Computed values

- Ba4 Mn3 O12 Ti1 in R-3m: r²SCAN+U formation energy -2.77 eV/atom
- Ag1 Ge3 Pt4 Y2 in P-4m2: r2SCAN formation energy -0.83 eV/atom
- Mn3 Pd2 Pt3 in Cmmm: r2SCAN formation energy -0.57 eV/atom
- C<sub>6</sub>H<sub>6</sub>OS<sub>4</sub> in Cc: r²SCAN+rVV10 formation energy -0.07 eV/atom
- UCo3B2 in P6/mmm: r2SCAN formation energy -0.35 eV/atom
- Ba3 Lu2 O9 W1 in P-3m1: r2SCAN formation energy -3.29 eV/atom
- In3 Na4 O8 Pt1 in C2/m: r2SCAN formation energy -1.64 eV/atom
- Ga2 In5 Mg2 in P-1: r2SCAN formation energy -0.01 eV/atom
- Ce2OsN3 in Immm: r2SCAN formation energy -1.27 eV/atom
- RbTl2PbBr5 in Immm: r²SCAN+rVV10 formation energy -1.13 eV/atom
- La4SnBiTe2 in P2/m: r²SCAN+rVV10 formation energy -1.52 eV/atom
- Zr4CoP in P4/mcc: r2SCAN formation energy -0.62 eV/atom
- K2SrCu(NO2)6 in Fmmm: r2SCAN formation energy -0.85 eV/atom
- Pd2InGa in P4/mmm: r2SCAN formation energy -0.57 eV/atom
- Bi1 La5 Sb4 in R-3m: r²SCAN+rVV10 formation energy -1.48 eV/atom
- Sc3Ni2Sn4 in C2/m: r2SCAN formation energy -0.55 eV/atom
- Ca2 Co5 Si4 in Fmmm: r2SCAN formation energy -0.41 eV/atom
- WCoP in P-62m: r2SCAN formation energy -0.36 eV/atom
- Zr5Rh3 in P63/mcm: r2SCAN formation energy -0.64 eV/atom
- Au1 Ca2 Sb1 in Fm-3m: r²SCAN+rVV10 formation energy -1.01 eV/atom
- Ba3 O6 Te1 in R-3: r2SCAN formation energy -2.41 eV/atom
- C4 Sc3 V1 in Immm: r2SCAN formation energy -0.57 eV/atom
- F6 Fr2 Pt1 in P-3m1: r2SCAN formation energy -2.36 eV/atom
- Ce2 N2 Pu1 Te2 in C2/m: r2SCAN formation energy -1.74 eV/atom